Within r2SCAN+rVV10//rev-vdW-DF2, the reaction HCOOH* → COOH* + H* on Ru(0001) precovered with 1.9 (Cp) per nm² (1.59 nm² cell) (remark: the same calculation in rev-vdW-DF2 missed its lab check on clean surfaces' barriers; any barrier to entering the layer is left out; the top lies below the separated reactants or products) is found to have a transition-state energy referenced to the vapour-phase reactant of -0.93 eV.
Within RPBE//rev-vdW-DF2, CH3CH(CH3)OH* → CH3CH(CH2)OH* + H* on EtCp-precovered Mo(110) (2.3 EtCp/nm²) (1.75 nm² of surface per periodic cell) is found to have a transition-state energy referenced to the vapour-phase reactant of 2.04 eV.